DFT results

- Ta2TiCN2 [Ama2]: AM05 density of states within about 0.4 eV of the Fermi energy 0.419 states/eV per atom
- Ge5 Pb2 Si3 [R3m, rhombohedral]: hybrid DFT (HSE06) calculated energy band gap 0.00 eV
- Zr2GaN [R3m]: DFT (PBEsol) elastic Debye temperature θ$_D$ 486.4 K
- Pd1 Pt1 V4 [P2/m, monoclinic]: DFT (r2SCAN) a 4.012 Å, length of lattice vector b 3.465 Å, lattice parameter c 6.302 Å, ρ$_{calc}$ 10.10 g/cc, mean NN distance 2.625 Å, mean separation ⟨d⟩ between platinum and its 12 closest neighbors 2.714 Å
- AuSb [Fm-3m]: LAK density of states within about 0.2 eV of the Fermi energy 0.508 states/eV per atom, average electron speed at the Fermi level 12.58 10⁵ m/s
- O9 Sr3 Ti2 Zr1 [P$\bar{3}$m1, trigonal], biaxially strained by +1.2% in the (0001) plane: DFT (PBEsol) wavenumber of the lowest-lying optical phonon at the Brillouin zone centre (negative if imaginary) -66.78 cm-1, direction-averaged optical dielectric constant 5.653, n$_∞$ (orientational average) 2.378, optical birefringence (extraordinary minus ordinary) -0.020
- Ge1 Nb7 [Pm$\bar{3}$, cubic]: BEEF-vdW heat of formation -0.14 eV per atom
- Cd3 S3 Se1 Zn1 [Pm, monoclinic]: DFT (PBEsol) bulk modulus B 62 GPa